DFT results

According to DLPNO-CCSD(T)/CBS//B3LYP-D4 plus ωB97M-V/SMD solvation with no outer waters, the ligand exchange [TaO(OH)₃(H₂O)₂] + C₆H₅NO₂ → [TaO(C₆H₄NO₂)(OH)₂(H₂O)] + 2 H₂O in water (ligand, in any protonation state: picolinate) (remark: not checked against measurements, and ωB97M-V/SMD's mean absolute error on binding constants is 8.1 log units) has a common logarithm of the reaction equilibrium constant at 25 °C of 9.4.

According to PBE0-D3(BJ)/SMD//B3LYP-D4 with no outer waters, the ligand exchange [Zr(C₂H₃O₂)(OH)₃(H₂O)₂] + C₂H₄O₂ → [Zr(C₂H₃O₂)₂(OH)₂(H₂O)] + 2 H₂O in water (ligand, in any protonation state: acetate) (remark: not checked against measurements, and ωB97M-V/SMD's mean absolute error on binding constants is 8.1 log units) has a common logarithm of the reaction equilibrium constant at 25 °C of 3.1.

At the ωB97M-V/SMD//B3LYP-D4 with 12 explicit outer waters plus a DLPNO-CCSD(T) correction found without them level, the aqueous equilibrium [TaO(C2H4NO2)(OH)2(H2O)] + C2H5NO2 ⇌ [TaO(C2H4NO2)2(OH)(H2O)] + H2O (ligand, in any protonation state: glycinate) (remark: not checked against measurements, and ωB97M-V/SMD's mean absolute error on binding constants is 1.8 log units) shows a common logarithm of the reaction equilibrium constant at 25 °C of 0.3.

According to ωB97M-V/SMD//B3LYP-D4 with 12 explicit outer waters, the aqueous-phase addition reaction [MoO₄]²⁻ + C₄H₆O₆ → [MoO₂(C₄H₃O₆)(OH)(H₂O)]²⁻ (ligand, in any protonation state: L-tartrate) (remark: not checked against measurements, and ωB97M-V/SMD's mean absolute error on binding constants is 1.8 log units) has a common logarithm of the reaction equilibrium constant at 25 °C of 7.6 and a standard free energy of reaction (ΔG°_r, 25 °C) of -43.4 kJ/mol.